Relaxed structures from a DFT study of interstitial O near the interface of amorphous ZrO2 on amorphous Al2O3

They can include metastable forms and reference structures, such as a clean host or a free molecule. Learned potentials proposed many of the starting structures, and made any amorphous part.

A periodic cell (Al52O159Zr40, charge +1, net moment 1 μB), relaxed in r2SCAN:
251
Lattice="11 0 0 0 11 0 0 0 23.5601" pbc="T T T"
Al 3.288 7.114 0.008
O 0.724 4.484 0.109
Zr 0.035 6.526 0.138
Zr 4.638 2.278 0.407
Zr 1.138 9.447 0.353
O 2.362 0.132 0.539
O 9.639 3.067 0.494
O 3.721 5.392 0.503
O 7.117 7.235 0.545
Zr 8.142 1.806 0.812
Zr 4.497 9.968 0.944
O 10.106 8.254 1.098
Zr 8.068 8.893 1.106
O 1.703 7.535 1.198
O 4.398 7.767 1.322
O 7.49 4.932 1.533
O 8.571 10.94 1.507
O 0.9 1.9 1.642
Zr 5.363 5.768 1.81
O 6.289 9.771 1.801
O 4.355 1.119 1.988
O 5.035 3.699 1.964
Zr 0.052 3.763 2.149
O 10.271 5.785 2.076
O 0.885 9.752 2.397
O 7.005 1.675 2.624
Zr 2.172 0.6 2.729
O 3.447 9.897 2.66
O 1.643 4.284 3.079
Zr 3.011 7.939 3.104
Zr 10.736 7.963 3.071
O 8.439 8.939 3.196
Zr 8.326 5.237 3.323
O 3.968 6.17 3.317
O 6.658 6.594 3.343
Zr 7.337 10.811 3.391
O 9.491 3.48 3.537
Zr 5.174 2.463 3.602
O 1.363 6.981 3.766
O 3.307 1.644 4.114
O 6.961 3.924 4.248
O 9.403 6.869 4.296
O 1.008 0.814 4.446
O 8.898 0.483 4.53
Zr 2.6 5.146 4.608
O 4.385 3.998 4.653
O 6.238 9.583 4.744
Zr 7.464 7.85 4.78
O 10.929 8.955 4.907
O 3.418 8.459 5.032
Zr 8.328 2.473 5.09
O 6.401 1.488 5.161
Zr 10.602 10.838 5.507
O 1.818 3.513 5.65
O 7.504 6.003 5.777
Zr 2.343 1.539 5.987
Zr 5.761 4.803 5.985
O 1.394 6.038 6.146
O 8.658 8.817 6.119
Zr 4.591 9.558 6.135
Zr 10.581 7.23 6.211
O 4.113 0.503 6.268
O 10.097 2.082 6.263
O 10.035 5.189 6.294
O 3.965 5.888 6.421
O 7.645 3.436 6.739
O 5.928 7.826 6.698
O 1.364 10.923 6.788
O 4.793 3.257 7.16
Zr 0.638 4.201 7.152
Zr 5.765 1.458 7.4
O 0.99 8.168 7.442
O 9.976 10.553 7.539
O 7.837 0.895 7.606
Zr 8.395 5.218 7.654
Zr 2.726 6.93 7.665
O 6.809 7.856 7.687
Zr 7.926 9.823 7.699
O 5.865 10.333 7.785
O 1.502 2.396 7.913
O 9.491 7.109 7.941
O 3.65 8.829 7.931
O 6.321 5.263 7.972
Zr 9.63 1.691 8.247
O 9.954 3.8 8.464
O 1.494 5.461 8.539
Zr 0.777 9.906 8.502
O 3.958 1 8.827
Zr 5.01 4.197 9.038
O 6.145 2.437 9.208
O 4.055 6.073 9.418
O 0.037 0.774 9.531
Zr 4.31 10.07 9.54
O 8.443 9.363 9.55
O 8.469 5.552 9.71
Zr 2.229 1.791 9.767
O 3.155 3.659 9.809
O 2.205 10.454 9.865
Zr 9.484 7.41 10.02
O 8.937 2.161 10.127
O 5.79 8.526 10.146
O 0.049 8.761 10.072
O 2.252 7.44 10.259
Zr 2.074 5.371 10.502
O 5.88 10.995 10.583
O 0.773 3.745 10.659
Zr 9.567 4.047 10.669
Zr 5.66 1.911 11.133
O 5.582 4.057 11.078
O 10.656 6.085 11.136
Zr 4.49 7.266 11.063
Zr 7.267 9.642 11.237
O 3.739 1.582 11.425
O 3.694 9.124 11.441
Zr 10.182 0.85 11.484
Zr 1.569 8.966 11.6
O 1.304 1.458 11.747
O 8.432 7.892 11.658
O 8.2 0.36 11.968
O 8.238 4.444 12.204
O 3.24 5.95 12.192
O 6.169 6.575 12.212
O 10.173 2.716 12.3
Al 6.515 4.84 12.298
O 10.952 10.121 12.317
Al 0.884 3.18 12.374
Al 2.76 1.232 12.896
Al 10.782 6.292 12.925
O 6.478 2.134 12.968
O 1.141 7.473 13.04
O 0.691 4.79 13.22
Al 7.529 7.365 13.161
O 6.908 9.124 13.194
O 2.124 10.482 13.395
O 2.239 2.907 13.536
Al 8.116 1.358 13.556
O 9.106 6.33 13.709
O 4.266 0.647 13.812
Al 2.769 6.603 13.816
O 9.816 0.745 13.879
O 6.611 4.644 14.065
O 3.567 8.206 14.144
Al 0.329 10.69 14.078
Al 8.397 4.561 14.166
Al 5.62 1.547 14.429
Al 3.589 10.027 14.431
O 8.645 2.832 14.497
O 7.027 0.484 14.75
O 4.385 5.883 14.667
Al 1.537 4.085 14.843
O 6.777 7.324 14.924
Al 6.852 9.717 14.87
O 0.861 1.207 15.083
Al 10.227 2.128 15.111
O 1.957 5.831 15.248
Al 4.914 7.55 15.198
Al 5.396 4.632 15.324
O 10.826 9.641 15.403
O 10.84 3.834 15.492
O 5.185 9.503 15.469
O 5.213 2.834 15.579
O 8.234 9.18 15.829
O 3.066 10.801 15.949
O 8.429 5.214 15.98
Al 8.209 7.309 16.097
Al 2.195 1.337 16.226
O 2.401 3.193 16.167
O 9.986 7.076 16.386
O 9.645 1.216 16.519
Al 9.332 10.415 16.549
Al 10.247 5.185 16.61
Al 0.062 8.449 16.683
O 4.323 7.361 16.863
Al 2.269 6.246 16.99
O 5.858 4.896 17.073
Al 4.355 10.302 17.171
Al 5.503 2.413 17.342
O 1.632 7.913 17.326
O 5.292 0.741 17.446
O 7.247 2.847 17.549
Al 7.646 4.654 17.515
O 0.724 5.491 17.532
O 7.362 7.168 17.686
Al 8.506 1.647 17.761
O 10.35 9.678 17.821
O 8.028 10.963 17.822
O 2.482 1.544 17.933
Al 2.529 3.386 17.959
Al 5.618 7.63 18.008
O 9.581 4.365 18.111
O 3.195 5.177 18.081
O 5.545 9.352 18.214
O 2.979 10.066 18.381
O 4.4 3.162 18.598
Al 4.906 4.981 18.64
Al 2.136 8.651 18.858
Al 6.904 10.22 18.914
O 1.16 3.532 19.13
Al 0.147 5.033 19.206
O 9.122 2.047 19.335
O 7.613 5.111 19.26
Al 2.683 0.496 19.433
O 5.328 6.584 19.371
Al 10.693 10.363 19.419
Al 8 6.95 19.47
O 0.853 0.619 19.729
O 9.727 6.856 19.668
O 7.644 8.825 19.737
Al 8.812 3.83 19.778
O 0.695 8.98 19.845
O 1.12 6.239 20.135
O 3.066 7.904 20.126
O 6.703 0.413 20.287
Al 0.988 2.289 20.374
O 2.741 1.978 20.475
O 5.354 4.423 20.451
Al 3.974 3.195 20.554
Al 0.008 7.546 20.596
O 9.448 10.766 20.579
Al 8.263 1.269 20.732
O 10.26 4.231 20.729
O 3.768 10.624 20.739
Al 2.69 6.294 20.953
O 7.849 3.041 21.082
Al 5.707 6.072 21.176
O 7.271 6.932 21.223
O 2.977 4.514 21.299
Al 3.964 8.87 21.345
Al 5.278 0.292 21.44
Al 7.237 8.675 21.447
O 5.062 2.221 21.588
Al 6.37 3.465 21.836
O 5.651 9.351 21.757
O 4.31 6.945 21.915
O 0.431 2.379 22.078
O 0.041 8.069 22.308
Al 9.525 10.6 22.322
O 8.455 0.98 22.51
Al 10.339 3.829 22.528
O 6.332 5.067 22.621
O 1.93 6.332 22.603
O 8.39 9.281 22.643
O 9.409 5.489 22.916
O 3.087 8.92 22.987
Al 2.473 4.53 23.064
O 0.048 10.944 23.097
O 5.155 0.38 23.226
O 2.754 2.762 23.401
Al 1.279 1.513 23.46
O 6.592 2.703 23.498
Al 7.743 5.71 23.472

A periodic cell (Al52O159Zr40, charge +1, net moment 1 μB), relaxed in r2SCAN:
251
Lattice="11 0 0 0 11 0 0 0 23.5601" pbc="T T T"
Al 3.262 7.111 0.041
O 0.671 4.485 0.119
Zr 10.985 6.527 0.148
Zr 1.084 9.434 0.349
Zr 4.601 2.256 0.413
O 9.578 3.068 0.504
O 3.698 5.394 0.537
O 7.02 7.224 0.548
O 2.292 0.12 0.555
Zr 8.094 1.764 0.819
Zr 4.449 9.976 1.01
O 10.042 8.248 1.067
Zr 7.995 8.892 1.095
O 1.63 7.516 1.26
O 4.335 7.771 1.378
O 8.536 10.902 1.445
O 0.82 1.904 1.639
O 7.412 4.96 1.593
O 6.249 9.783 1.823
Zr 5.334 5.796 1.851
O 4.307 1.08 1.982
O 4.978 3.676 1.99
Zr 10.971 3.765 2.13
O 10.194 5.815 2.108
O 0.797 9.733 2.392
O 6.92 1.601 2.595
Zr 2.07 0.582 2.735
O 3.356 9.877 2.714
O 1.604 4.287 3.021
Zr 10.632 7.991 3.053
Zr 2.903 7.929 3.162
O 8.425 8.906 3.167
Zr 8.275 5.279 3.396
O 3.909 6.178 3.355
O 6.627 6.663 3.386
O 9.458 3.529 3.549
Zr 7.322 10.771 3.465
Zr 5.144 2.418 3.583
O 1.228 6.969 3.888
O 3.236 1.638 4.082
O 9 0.623 4.245
O 6.899 3.863 4.208
O 0.927 0.733 4.425
O 9.387 6.92 4.379
Zr 2.592 5.036 4.543
O 6.058 9.533 4.642
O 4.362 3.966 4.681
Zr 7.481 7.864 4.865
O 10.902 8.93 4.946
Zr 8.33 2.45 5.02
O 6.454 1.392 5.143
O 3.276 8.439 5.096
Zr 10.416 10.795 5.522
O 1.75 3.453 5.615
O 7.599 5.871 5.635
O 8.466 9.515 5.775
Zr 2.241 1.476 5.923
Zr 5.825 4.762 5.959
Zr 10.91 7.142 6.088
Zr 4.513 9.594 6.065
O 1.637 5.959 6.2
O 4.056 0.541 6.267
O 10.032 1.921 6.25
O 10.235 5.149 6.266
O 5.785 7.717 6.394
O 4.157 5.909 6.544
O 7.742 3.426 6.705
O 1.298 10.861 6.747
O 6.923 7.887 7.098
O 4.896 3.28 7.163
Zr 0.776 4.177 7.242
Zr 5.744 1.436 7.446
Zr 8.536 5.217 7.536
O 1.102 8.123 7.459
O 9.957 10.508 7.607
O 7.796 0.869 7.731
Zr 2.86 6.951 7.746
O 9.5 7.23 7.702
Zr 7.894 9.832 7.665
O 5.843 10.283 7.707
O 1.575 2.341 7.899
O 6.468 5.306 7.934
O 3.68 8.855 7.943
Zr 9.624 1.662 8.256
O 10.043 3.763 8.426
Zr 0.806 9.9 8.474
O 1.542 5.511 8.589
O 4.057 1.01 8.858
Zr 5.126 4.263 9.015
O 6.199 2.474 9.2
O 0.06 0.781 9.53
O 4.139 6.098 9.456
O 8.457 9.285 9.518
Zr 4.347 10.066 9.542
O 8.603 5.577 9.586
O 3.244 3.665 9.749
Zr 2.274 1.799 9.785
O 2.239 10.481 9.832
Zr 9.526 7.43 9.921
O 8.968 2.191 10.131
O 5.811 8.529 10.144
O 0.105 8.739 10.053
O 2.341 7.446 10.288
O 5.951 0.001 10.546
Zr 2.162 5.35 10.524
O 0.868 3.714 10.64
Zr 9.622 4.07 10.645
Zr 5.674 1.916 11.094
O 5.621 4.068 11.064
O 10.694 6.072 11.102
Zr 4.52 7.309 11.114
Zr 7.327 9.625 11.207
O 3.756 1.585 11.43
Zr 10.216 0.867 11.478
O 3.724 9.175 11.455
O 8.496 7.857 11.609
Zr 1.595 8.976 11.6
O 1.333 1.448 11.755
O 8.244 0.35 11.941
O 8.269 4.466 12.152
O 3.287 5.932 12.207
O 6.212 6.583 12.209
O 10.217 2.745 12.284
Al 6.547 4.846 12.285
O 10.972 10.12 12.302
Al 0.928 3.179 12.372
Al 2.782 1.222 12.906
O 6.493 2.114 12.935
Al 10.814 6.289 12.884
O 1.17 7.473 13.022
Al 7.596 7.358 13.133
O 0.745 4.799 13.199
O 6.986 9.113 13.169
O 2.136 10.473 13.399
Al 8.131 1.347 13.529
O 2.266 2.899 13.545
O 9.147 6.315 13.691
O 4.279 0.636 13.815
Al 2.788 6.59 13.819
O 9.839 0.754 13.856
O 6.64 4.636 14.045
O 3.594 8.193 14.117
Al 0.34 10.685 14.073
Al 8.427 4.563 14.153
Al 5.641 1.538 14.41
Al 3.607 10.016 14.428
O 8.659 2.829 14.463
O 7.047 0.472 14.724
O 4.408 5.876 14.66
Al 1.554 4.082 14.846
Al 6.872 9.703 14.847
O 6.804 7.324 14.905
O 0.868 1.202 15.083
Al 10.236 2.127 15.098
Al 4.938 7.544 15.187
Al 5.42 4.624 15.306
O 1.973 5.828 15.254
O 5.202 9.493 15.441
O 10.827 9.64 15.397
O 10.845 3.841 15.473
O 5.23 2.83 15.554
O 8.239 9.181 15.835
O 3.066 10.783 15.946
O 8.433 5.207 15.97
Al 8.209 7.315 16.102
Al 2.198 1.326 16.229
O 2.402 3.184 16.174
O 9.983 7.078 16.387
O 9.637 1.221 16.505
Al 10.245 5.185 16.606
Al 9.329 10.419 16.55
Al 0.06 8.452 16.683
O 4.325 7.363 16.848
Al 2.265 6.244 16.998
O 5.851 4.886 17.064
Al 4.345 10.303 17.177
Al 5.497 2.417 17.326
O 1.627 7.912 17.335
O 5.283 0.744 17.417
O 7.243 2.844 17.534
Al 7.641 4.651 17.505
O 0.718 5.489 17.535
O 7.349 7.159 17.679
Al 8.503 1.65 17.754
O 10.349 9.685 17.819
O 8.025 10.967 17.822
O 2.465 1.533 17.939
Al 2.521 3.377 17.967
Al 5.607 7.628 18.006
O 9.571 4.364 18.107
O 3.186 5.173 18.088
O 5.538 9.353 18.203
O 2.971 10.063 18.39
O 4.391 3.154 18.59
Al 4.899 4.974 18.638
Al 2.123 8.65 18.87
Al 6.896 10.219 18.909
O 1.141 3.53 19.134
Al 0.128 5.031 19.209
O 7.592 5.101 19.25
O 9.106 2.048 19.335
Al 2.658 0.493 19.445
O 5.309 6.582 19.367
Al 10.671 10.361 19.428
Al 7.981 6.939 19.466
O 0.829 0.618 19.739
O 9.71 6.847 19.664
O 7.633 8.818 19.722
Al 8.788 3.828 19.778
O 0.673 8.975 19.849
O 3.038 7.898 20.147
O 1.099 6.228 20.154
O 6.672 0.41 20.279
Al 0.962 2.29 20.382
O 2.716 1.983 20.477
O 5.322 4.422 20.453
Al 3.948 3.197 20.57
Al 10.986 7.54 20.596
O 9.418 10.763 20.581
Al 8.233 1.266 20.725
O 10.229 4.235 20.736
O 3.722 10.62 20.76
Al 2.664 6.29 20.984
O 7.819 3.036 21.078
Al 5.68 6.067 21.184
O 7.241 6.925 21.207
O 2.952 4.51 21.333
Al 5.247 0.275 21.445
Al 7.206 8.665 21.427
Al 3.929 8.866 21.37
O 5.034 2.213 21.597
O 5.623 9.345 21.727
Al 6.346 3.453 21.847
O 4.284 6.939 21.937
O 0.39 2.379 22.084
O 0.022 8.059 22.309
Al 9.473 10.591 22.329
O 8.407 0.975 22.5
Al 10.288 3.825 22.533
O 6.311 5.055 22.619
O 1.904 6.331 22.639
O 8.35 9.26 22.628
O 9.355 5.484 22.942
O 3.05 8.907 23.018
Al 2.441 4.528 23.098
O 0.005 10.933 23.09
O 5.097 0.353 23.231
O 2.712 2.756 23.425
Al 1.228 1.506 23.467
O 6.554 2.695 23.511
Al 7.69 5.696 23.518

A periodic cell (Al52O159Zr40, charge +1, net moment 1 μB), relaxed in r2SCAN:
251
Lattice="11 0 0 0 11 0 0 0 23.5601" pbc="T T T"
O 0.68 4.494 0.127
Zr 0.004 6.544 0.147
Al 3.274 7.117 0.071
Zr 4.599 2.24 0.406
Zr 1.096 9.446 0.365
O 9.582 3.084 0.503
O 3.711 5.391 0.549
O 7.05 7.243 0.508
O 2.292 0.133 0.562
Zr 8.099 1.78 0.809
O 10.073 8.27 1.042
Zr 8.018 8.897 1.048
Zr 4.467 9.968 1.029
O 1.634 7.532 1.286
O 4.357 7.753 1.415
O 8.571 10.927 1.43
O 7.423 4.975 1.541
O 0.822 1.913 1.646
O 6.295 9.793 1.751
Zr 5.336 5.774 1.865
O 4.32 1.057 1.981
O 4.987 3.657 2
Zr 10.983 3.764 2.129
O 10.189 5.842 2.102
O 0.748 9.787 2.387
O 6.934 1.6 2.599
Zr 2.068 0.578 2.747
O 3.32 9.854 2.702
O 1.605 4.298 3.039
Zr 10.623 8.044 3.047
O 8.501 8.92 3.107
Zr 2.953 7.918 3.241
Zr 8.316 5.345 3.301
O 3.925 6.134 3.373
O 6.661 6.676 3.389
Zr 7.437 10.762 3.424
O 9.481 3.583 3.546
Zr 5.161 2.362 3.572
O 1.228 7.024 3.943
O 3.273 1.606 4.096
O 9.041 0.757 4.211
O 6.968 3.972 4.198
O 9.367 6.937 4.401
O 0.964 0.742 4.452
O 6.059 9.594 4.454
Zr 2.626 4.978 4.561
O 4.407 3.923 4.688
Zr 7.456 7.941 4.878
O 10.911 8.97 4.948
Zr 8.339 2.533 5.037
O 3.433 8.398 5.14
O 6.444 1.544 5.204
Zr 10.394 10.843 5.515
O 1.808 3.401 5.644
O 8.479 9.678 5.638
Zr 5.832 4.709 5.938
O 7.441 6.051 5.852
Zr 2.325 1.412 5.96
Zr 10.994 7.166 6.033
Zr 4.759 9.482 6.135
O 1.686 5.918 6.187
O 4.149 0.453 6.27
O 10.014 1.983 6.269
O 10.249 5.186 6.277
O 4.295 5.956 6.542
O 7.654 3.569 6.717
O 6.495 8.383 6.657
O 1.287 10.873 6.77
O 4.861 3.335 7.237
Zr 0.783 4.139 7.249
Zr 5.756 1.458 7.444
O 1.162 8.105 7.44
Zr 8.598 5.339 7.501
O 7.792 0.874 7.639
O 9.502 7.338 7.631
Zr 7.811 9.768 7.569
O 9.93 10.487 7.586
Zr 2.94 6.911 7.713
O 1.576 2.333 7.919
O 5.822 10.416 7.92
O 3.789 8.774 7.977
O 6.448 5.323 8.206
Zr 9.596 1.637 8.255
O 10.032 3.738 8.405
O 6.719 6.614 8.422
Zr 0.757 9.863 8.445
O 1.597 5.457 8.581
O 3.951 1.042 8.852
Zr 4.837 4.128 9.149
O 6.123 2.457 9.259
O 0.035 0.765 9.538
O 4.124 6.073 9.452
O 8.382 9.283 9.469
Zr 4.322 10.084 9.549
O 8.695 5.594 9.557
Zr 2.205 1.716 9.793
O 2.197 10.439 9.82
O 3.084 3.654 9.919
Zr 9.493 7.484 9.901
O 8.93 2.174 10.123
O 0.06 8.757 10.056
O 5.78 8.546 10.2
O 2.282 7.46 10.287
O 0.72 3.732 10.647
Zr 9.587 4.039 10.627
Zr 1.954 5.444 10.599
O 5.881 10.99 10.627
O 5.531 4.04 11.126
O 10.731 6.122 11.091
Zr 4.482 7.292 11.102
Zr 5.664 1.883 11.178
Zr 7.293 9.624 11.193
O 3.729 1.538 11.437
Zr 10.172 0.859 11.49
O 3.68 9.155 11.466
O 8.475 7.856 11.594
Zr 1.571 8.993 11.602
O 1.293 1.45 11.767
O 8.198 0.371 11.95
O 8.227 4.465 12.138
O 3.24 5.944 12.206
O 6.18 6.577 12.202
O 10.163 2.724 12.309
Al 6.505 4.84 12.299
O 10.941 10.122 12.311
Al 0.875 3.177 12.368
Al 2.754 1.233 12.917
Al 10.783 6.314 12.885
O 6.475 2.132 13.002
O 1.146 7.487 13.034
Al 7.565 7.358 13.121
O 0.72 4.816 13.17
O 6.98 9.113 13.166
O 2.116 10.479 13.395
O 2.229 2.912 13.534
Al 8.109 1.349 13.555
O 9.119 6.32 13.677
O 4.252 0.654 13.841
Al 2.763 6.602 13.824
O 9.809 0.743 13.875
O 6.623 4.652 14.058
O 3.566 8.199 14.132
Al 0.321 10.687 14.076
Al 8.405 4.564 14.151
Al 3.584 10.019 14.43
Al 5.621 1.53 14.464
O 8.642 2.835 14.483
O 7.033 0.462 14.747
O 4.386 5.884 14.662
Al 1.542 4.083 14.839
Al 6.862 9.69 14.847
O 6.785 7.335 14.904
O 0.856 1.207 15.074
Al 10.223 2.131 15.099
Al 4.918 7.551 15.19
Al 5.402 4.637 15.316
O 1.951 5.828 15.251
O 5.186 9.497 15.437
O 10.819 9.642 15.4
O 10.834 3.849 15.459
O 5.209 2.849 15.571
O 8.232 9.177 15.836
O 8.422 5.218 15.966
O 3.036 10.769 15.951
Al 8.201 7.313 16.095
Al 2.183 1.321 16.23
O 2.384 3.181 16.17
O 9.979 7.079 16.378
O 9.637 1.225 16.51
Al 9.32 10.422 16.545
Al 10.234 5.188 16.602
Al 0.053 8.453 16.685
O 4.322 7.373 16.854
Al 2.246 6.242 16.996
O 5.844 4.899 17.07
Al 4.338 10.298 17.167
Al 5.483 2.424 17.333
O 1.621 7.912 17.337
O 5.263 0.752 17.37
O 7.23 2.849 17.539
Al 7.634 4.658 17.505
O 0.703 5.492 17.538
O 7.35 7.159 17.678
Al 8.495 1.657 17.751
O 10.336 9.686 17.816
O 8.015 10.974 17.814
O 2.453 1.532 17.939
Al 2.509 3.376 17.963
Al 5.609 7.634 18.005
O 9.557 4.362 18.097
O 3.176 5.174 18.077
O 5.543 9.362 18.198
O 2.974 10.063 18.394
O 4.376 3.156 18.59
Al 4.885 4.982 18.636
Al 2.127 8.65 18.872
Al 6.905 10.213 18.908
O 1.134 3.535 19.134
Al 0.12 5.04 19.214
O 9.103 2.052 19.329
O 7.59 5.107 19.252
Al 2.652 0.492 19.447
O 5.303 6.59 19.367
Al 10.669 10.364 19.419
Al 7.991 6.936 19.46
O 0.825 0.62 19.741
O 9.723 6.834 19.654
O 7.646 8.813 19.713
Al 8.782 3.827 19.772
O 0.669 8.976 19.837
O 1.105 6.224 20.167
O 3.032 7.903 20.16
O 6.669 0.411 20.271
Al 0.955 2.294 20.382
O 5.311 4.426 20.442
O 2.709 1.985 20.477
Al 3.939 3.201 20.568
Al 10.993 7.541 20.592
O 9.416 10.773 20.566
Al 8.228 1.271 20.716
O 10.223 4.233 20.731
O 3.714 10.619 20.764
Al 2.669 6.296 21
O 7.806 3.036 21.064
Al 5.68 6.072 21.173
O 7.251 6.925 21.205
O 2.951 4.514 21.343
Al 5.242 0.272 21.438
Al 7.214 8.668 21.417
Al 3.933 8.865 21.381
O 5.027 2.212 21.59
O 5.632 9.348 21.708
Al 6.336 3.453 21.837
O 4.292 6.942 21.943
O 0.394 2.392 22.087
O 0.041 8.06 22.299
Al 9.492 10.612 22.313
O 8.42 0.99 22.492
Al 10.297 3.84 22.532
O 6.311 5.056 22.598
O 8.373 9.274 22.596
O 1.921 6.34 22.66
O 9.373 5.498 22.929
O 3.077 8.908 23.043
Al 2.45 4.532 23.108
O 0.024 10.941 23.072
O 5.077 0.344 23.221
O 2.714 2.76 23.433
Al 1.229 1.509 23.468
O 6.545 2.693 23.502
Al 7.696 5.718 23.463
